Calculated properties

PET-OMat-S (machine-learned potential) run on tetragonal SrLiZn in P4/nmm finished: Hill shear modulus = 9.40 GPa, isotropic Young's modulus in the Voigt–Reuss–Hill (VRH) scheme = 24.46 GPa, c11 = 29.81 GPa, c12 = 20.29 GPa, c13 = 15.63 GPa, c33 = 24.56 GPa
MS-B86bl run on orthorhombic Sr2AlAu in Amm2 finished: electronic density of states near the Fermi level (within about 0.2 eV) = 0.753 states/eV per atom, average vF = 4.033 10⁵ m/s
HSE06+BSE run on GaHBr in Immm finished: Eb (lowest direct exciton) = 0.471 eV, spectral position of the lowest-energy bright exciton = 2.417 eV
r2SCAN+rVV10+SOC run on tetragonal SnCd4Se5 in I-4, +3% isotropic strain within the (001) plane finished: average volume per atom = 30 Å³/atom
r2SCAN+SOC run on Mo3As in Pm-3n, on the lattice of Nb3As (remark: doubtful) finished: electronic density of states near the Fermi level (within about 0.2 eV) = 0.756 states/eV per atom
PET-OMat-S (machine-learned potential) run on hexagonal HfAuAl in P-62m (remark: without LO-TO splitting) finished: highest optical phonon frequency at Γ = 320 cm⁻¹
GGA-PBEsol run on cubic Be3ZnTe4 in P-43m finished: maximum zone-centre phonon frequency ω_max of the modelled cell = 503.6 cm⁻¹, energy of mixing ΔE_mix (reference states: ZnTe and BeTe, both in space group F-43m) = 15.74 meV/atom
PET-OMAD-S (machine-learned potential) run on CaIn2GaAl in I-4m2 finished: E_f = -0.2 eV per atom
OFR2 run on rhombohedral Ti2WC2 in R3m finished: E_f = -0.8 eV per atom
GGA-PBEsol run on cubic Mg3Ga in Pm-3m finished: incompressibility = 45 GPa
PET-OMat-S (machine-learned potential) run on monoclinic KTl2InBr4 in P2/m, -1.6% isotropic strain within the (100) plane finished: strain energy per atom = 1.053 meV/atom, ⟨σ∥⟩ (tension positive) = -0.284 GPa
EAM (force field) run on tetragonal ZrAgAl2 in P4/mmm finished: c44 = 22.57 GPa, Poisson's ratio (Hill) = 0.445, longitudinal sound velocity vl (polycrystalline) = 3.960 km s⁻¹, transverse elastic wave velocity in the polycrystal = 1.248 km s⁻¹, Debye temperature derived from elastic moduli = 160.2 K
r²SCAN run on rhombohedral PdAu2Sn4 in R-3m, [0001] axis strained by +3%, remaining dimensions unchanged finished: lowest Γ-point phonon frequency excluding acoustic modes (imaginary reported as negative) = 18.85 cm⁻¹
BEEF-vdW run on tetragonal MoCo in P4/mmm, under biaxial strain of +2% in the (001) plane, other dimensions fixed finished: lowest Γ-point phonon frequency excluding acoustic modes (imaginary reported as negative) = 159.9 cm⁻¹
GGA-PBEsol run on tetragonal Mg4Zn3O7 in I4/mmm finished: birefringence Δn (ne − no) = -0.056
MACE-MPA-0 (machine-learned potential) run on Hg3S2Se in Immm finished: incompressibility = 62 GPa